compound & symmetry & functional & remark & highest-frequency Γ mode without LO–TO splitting [cm^-1] \\
\hline
Na2BiSbSe4 & P2/m, No. 10 & r²SCAN & without LO-TO splitting & 182 \\